Calculated properties

| crystal | symmetry | system | theory | result |
|---|---|---|---|---|
| TaMnIr6 | P4/mmm | spins parallel | r2SCAN | total magnetic moment per atom 0.41 μB per atom |
| InAlPSb | P3m1 | - | PBEsol | ΔH_f -0.18 eV atom⁻¹ |
| Ba2PtNi3 | R-3m | - | PBEsol+DMFT | calculated band gap E_g 0.00 eV |
| ZrNbSe3Te | Pm | under biaxial strain of -1.5% in the (001) plane | r2SCAN | density of states within about 0.4 eV of the Fermi energy 0.469 states/eV per atom |
| FeNi5Au2N2 | I4/mmm | - | PBEsol | ΔH_f -0.12 eV atom⁻¹ |
| LaScAl2O6 | Imm2 | under biaxial strain of +1.6% in the (001) plane | r2SCAN | direction-averaged hole mass m_h (harmonic mean) 1.228 mₑ; strain energy per atom 5.913 meV/atom; avg. in-plane stress (+ = tension) 5.932 GPa |
| TlFeCl6 | R-3 | - | HSE06 | calculated band gap E_g 1.80 eV |
| RhAgIr6 | P4/mmm | - | r2SCAN-L | calculated band gap E_g 0.00 eV |
| CrCo2 | Cmcm | - | PBEsol | cell volume per atom 10.2 Å^3/atom |
| V2InGe | P4/mmm | - | PET-OMat-S (machine-learned potential) | isotropic shear modulus μ (Hill approximation) 41.22 GPa; VRH-averaged elastic modulus E 108.5 GPa; stiffness matrix element C11 154.0 GPa; stiffness matrix element C12 73.63 GPa; stiffness matrix element C13 77.83 GPa; stiffness matrix element C33 122.7 GPa |
| Hf8Ir4As3P | Cm | in the Hf8Ni4As3P lattice | r2SCAN | density of states within about 0.4 eV of the Fermi energy 0.522 states/eV per atom |
| AgAl2AsSe2 | I-4m2 | - | r2SCAN | ρ_calc 4.541 g/cc; average nearest-neighbour interatomic distance 2.466 angstrom; a-axis length 3.976 angstrom; lattice parameter c 18.26 angstrom; average Al-site bond length (4 nearest neighbors) 2.434 angstrom |